[HSE06 hybrid DFT] Mg substitutional at the Ga site of freestanding single-layer GaS (remark: such sites, shapes and spins missed their lab check): net spin polarization N_↑ − N_↓ in the -1 charge state = 0.0 μB, d_min(Mg–S) in charge state -1 = 2.43 Å, net atomic charge of Mg from Bader analysis, charge state -1 = 1.61 e
[PBEsol ΔSCF on r²SCAN+rVV10 geometries] gaseous bis(1-dimethylamino-2-methyl-2-propoxo)tin (Sn(dmamp)2), Sn atom (bonded to 2 O and 2 N), isolated molecule: core-level Sn 3d5/2 binding-energy shift (relative to Sn bonded to 4 C in gaseous SnMe4) = -0.63 eV
[r²SCAN+rVV10] Si36N22C28H54 model of a-SiCN:H at 39 at% H, reaction Si-H + H2O → Si-OH + H2 of one molecule with one Si-H bond, mean over 3 typical bonds (remark: barely checked against measurements; the glass is a bond-switching model; probably about 0.2 eV too low, to judge by coupled cluster on molecules): energy of the activated complex relative to the free gas and the bare glass = 1.44 eV, activation energy Ea from the lowest-energy pre-reaction state at the bond = 1.94 eV
[r²SCAN+rVV10] hydroxylated m-ZrO2(-111) with 4.5 × 10¹⁴ bridging OH/cm², bis(ethylbenzene)molybdenum adsorbed, 1.33 nm² cell: shortest H–Zr distance between the molecule and the surface (H in the molecule, Zr in the surface) = 2.59 Å, net QTAIM (Bader) charge of the adsorbed species = 0.02 e
[optB88-vdW//rev-vdW-DF2] O* + HI* → I* + OH* on Co(0001) (remark: the same calculation in rev-vdW-DF2 missed its lab check; no saddle, as the path falls straight to the products): Ea along the proposed path (from separately adsorbed reactants) = 0.03 eV
[HISS] N on O's site in amorphous In-Ga oxide (In:Ga = 1:2), at an O site originally bonded to Ga at 1.94 Å, Ga at 1.97 Å, In at 2.19 Å (remark: a learned potential made the glass; not checked against measurements, and a related check on crystals missed; a single hole may be bound too weakly; one site in one model): effective U parameter (correlation energy) = 0.85 eV
[RPBE] a 3-atom Co cluster on bare TiN(100), unreacted with the surface (remark: the same calculation in r2SCAN+rVV10 missed its lab check): energy of the heaped or upright form less the flat-lying form = -0.02 eV
[PBEsol (partly with r²SCAN force constants) + T-matrix and Boltzmann transport] m-HfO2, substitutional Sc on the Hf site, charge -1, no free-carrier scattering, 1e20 defects/cm³, axes a < b < c (remark: the same calculation in r2SCAN missed its lab check on dopants that give free carriers; the defect's scattering is probably a little low; the host's anharmonic force constants fit less well than usual): lattice contribution to the thermal conductivity parallel to a at 300 K = 12.2 W/(m K), κph (∥ b, T = 300 K) = 14.0 W/(m K), phonon thermal conductivity normal to the (001) plane at 300 K = 10.5 W/(m K)
[RPBE-D3//r²SCAN+rVV10] SnF4 adsorbed on hydroxylated α-Al2O3(0001), with 15.3 bridging OH per nm², coverage 0.73 per nm², intact (remark: not checked against measurements; at best metastable, as a reacted form is lower in r2SCAN+rVV10; a bond of the surface opens): binding energy to the surface (negative if bound) = -1.67 eV
[LAK on r²SCAN geometries] Ga-Zn-O in the amorphous phase (Ga:Zn at. ratio 2:1), O atom (bonded to 2 Ga and 1 Zn; 1.71 Å from the defect) at interstitial H (charge -1; as a hydroxyl; nearest metals Zn at 2.4 Å, Zn at 2.5 Å, Zn at 2.6 Å, Zn at 2.8 Å and Ga at 2.8 Å) (remark: such values missed their lab check; a learned potential made the glass; metals trap two of the electrons, and in HSE06 such forms are almost never as stable as charge +1; includes a lasting rearrangement of the glass): C_Q (e²qQ/h) of ¹⁷O = 4.01 MHz
[transition-state theory on rev-vdW-DF2//r²SCAN+rVV10] α-cristobalite SiO2(101) (Si-H coverage 4.9 nm⁻²), MoOCl4 adsorbed, 1.63 nm² cell, gas at 10 Pa (remark: not checked against measurements): log10 θ_mol,eq (fractional, non-reactive) at 250 °C = -9.5
[HSE06 (partly with r²SCAN force constants) + T-matrix and Boltzmann transport] ZnInGaO4 in R3m, No. 160, substitutional Hf on the Zn site, ordered model, charge +2, no free-carrier scattering, 1e20 defects/cm³, 300 K, relaxation-time approximation (remark: the same calculation in r2SCAN missed its lab check on dopants that give free carriers; the defect's scattering is probably a little low; the real, disordered material conducts heat much less well): upper cutoff frequency for 50% of the cumulative phonon thermal conductivity = 1.4 THz, phonon mean free path (MFP) at which cumulative κ reaches 50% of the total = 220 nm
[GGA-PBEsol] isolated Mo adatom on Mo(110) with in-surface Cr at a concentration of 1/4 ML (remark: not checked against measurements; the added element's arrangement is assumed): Ea for hopping along the fast-diffusion direction = 1.151 eV, exchange-mechanism migration barrier of the adatom at the surface = 1.605 eV
[PBE0-D3(BJ)/SMD//B3LYP-D4] the aqueous cleavage of the Si-N bond of Si(NH2)3-NH2 (a cluster model of silicon nitride) by HCl, 3 further explicit waters, etchant at 1 mol/L, its parts already together, direct path with no adduct (remark: this method missed its lab check; the change with temperature is unreliable; a lower path may exist; ωB97M-V's Si-N barriers are far below those from measured etch rates): log₁₀(k_TST/s⁻¹) per bond (80 °C, [preassociated etchant] = 1 M) = 4.6
[r²SCAN+rVV10] SiF4 on unpassivated, bare Ir(111), coverage 0.98 per nm², intact: minimum nonbonded F(ads)···Ir(surf) distance = 3.16 Å, maximum change in Si–F bond length upon adsorption = 0.003 Å
[harmonic transition-state theory on RPBE//rev-vdW-DF2] elementary step cyclo[C(CHC)CCHCHCH]* → cyclo[C(CHC)CCCHCH]* + H* on the Rh(211) surface: lg(k_fwd/s⁻¹) at 200 °C = 6.7, lg(k_fwd/s⁻¹) at 300 °C = 7.9, lg(k_fwd/s⁻¹) at 400 °C = 8.7, log10 of the reverse rate constant in s⁻¹ at 300 °C, per site at unit coverages = 7.9